CHCO* dissociation to CHC* + O* at the (100) surface of rhodium by optB88-vdW//rev-vdW-DF2 (remark: the same calculation in rev-vdW-DF2 missed its lab check) → barrier height from the adsorbed reactant to the transition state 1.82 eV
surface reaction Mo((CH3)3CN)2(N(CH3)2)2* -> Mo((CH3)3CN)2(N(CH3)2)* + N(CH3)2* on NH/Mo(321) at 9.0 NH per nm², in-plane cell area 1.67 nm² by rev-vdW-DF2 (remark: this method missed its lab check on clean surfaces' barriers; the layer rearranges into a higher form than its reference, and a lower one may exist; it may split as it lands; the search may have missed a lower arrangement of the layer) → barrier height from the adsorbed reactant to the transition state 0.33 eV